{"compound": "CdZn2HgS4", "space_group": "I-4", "system": "on the lattice of CdZn2HgSe4", "method": "DFT (PBEsol)", "harmonic mean of the directional hole effective masses [m0]": 0.201}
{"compound": "Ta2SnO6", "space_group": "C2/m", "system": "-2.4% biaxial strain in the (001) plane", "method": "r2SCAN meta-GGA", "harmonic mean of the directional hole effective masses [m0]": 1.577, "E_strain [meV per atom]": 12.41, "average in-plane stress (tensile positive) [GPa]": -5.485}
{"compound": "PtSnO4", "space_group": "#109", "method": "TM", "harmonic mean of the directional hole effective masses [m0]": 2.087}
{"compound": "C2H8Cl2N4Te2Zn", "space_group": "P-1", "method": "HSE06+D3", "remark": "doubtful", "harmonic mean of the directional hole effective masses [m0]": 2.740}
{"compound": "GaB3N4", "space_group": "Imm2", "method": "r2SCAN+D3(BJ)", "remark": "doubtful", "harmonic mean of the directional hole effective masses [m0]": 0.739}
{"compound": "C8H5IN2O6", "space_group": "P-1", "method": "v2-sregTM", "remark": "doubtful", "harmonic mean of the directional hole effective masses [m0]": 7.137}
{"compound": "cubic TiSrO3", "space_group": "#221", "system": "+3% shear deformation between [001] and [110]", "method": "DFT-LDA", "harmonic mean of the directional hole effective masses [m0]": 1.128, "E_strain [meV per atom]": 3.833, "shearing stress (τ) [GPa]": 3.559}
{"compound": "Bi2CaSiO6", "space_group": "#146", "method": "DFT (PBEsol)", "harmonic mean of the directional hole effective masses [m0]": 1.838}